{"compound": "K2LiAlH6", "space_group": "Fm-3m", "system": "at 3 GPa", "method": "HSE06 hybrid DFT", "calculated bandgap [eV]": 3.77}
{"compound": "tetragonal Fe₄Al₃", "space_group": "I4/mmm", "system": "uniaxially strained by +4.5% along [001], zero transverse strain", "method": "v2-sregTM", "density of states within about 0.2 eV of the Fermi energy [states/eV per atom]": 0.496, "spin polarization near the Fermi level [%]": -8.38, "maximum local spin moment [μB]": 2.438}
{"compound": "cubic MgPt₆Ag", "space_group": "Fm3̄m", "method": "SG4", "polycrystalline longitudinal sound velocity [km s⁻¹]": 4.318, "transverse wave speed cT in a polycrystalline solid [km s⁻¹]": 2.084, "Debye temperature from elastic wave velocities [K]": 282.2}
{"compound": "AgCu8", "space_group": "I4/mmm", "system": "+1.6% biaxial strain in the (001) plane", "method": "HSEsol", "remark": "doubtful: the k-mesh, or the interpolation on it, may be too coarse", "density of states within about 0.2 eV of the Fermi energy [states/eV per atom]": 0.230}
{"compound": "CrCuTe4", "space_group": "P2/m", "method": "PBEsol+SOC", "total magnetic moment per atom [μB/atom]": 0.45}
{"compound": "cubic LiScPtSn", "space_group": "F4̄3m", "system": "+3% (001) biaxial strain", "method": "HSEsol", "calculated bandgap [eV]": 0.92}
{"compound": "tetragonal AlB₃N₄", "space_group": "P4̄m2", "system": "+2.4% (001) biaxial strain", "method": "B1WC", "calculated bandgap [eV]": 4.44}
{"compound": "LiLa2RuO6", "space_group": "C2/m", "method": "DFT (PBEsol)", "remark": "not the ground state", "Debye temperature from elastic wave velocities [K]": 373.9}
{"compound": "hexagonal HfS", "space_group": "P6₃/mmc", "system": "at the lattice parameters of TiS", "method": "DFT (PBEsol)", "phonon-limited in-plane resistivity ρab at 300 K [μΩ cm]": 19.57, "ρc (phonon-limited, 300 K) [μΩ cm]": 18.67, "λe-ph": 0.437, "electronic mean free path at T = 300 K [nm]": 9.106}
{"compound": "hexagonal MoAs₂", "space_group": "P6̄m2", "method": "PBEsol+DMFT", "calculated bandgap [eV]": 0.00, "lab value": "MoAs2 (C2/m): band gap 0 eV (a metal, no gap)"}
{"compound": "tetragonal CdMg₄S₄Se", "space_group": "I4̄m2", "method": "HSE06 hybrid DFT", "remark": "doubtful", "direction-averaged hole mass mh (harmonic mean) [m_0]": 0.635}
{"compound": "CuInTe2", "space_group": "I-42d", "method": "MS2", "remark": "doubtful: it includes the strain energy of another functional's geometry", "E_form [eV atom⁻¹]": -0.23, "lab value": "formation enthalpy -0.2775 eV/atom"}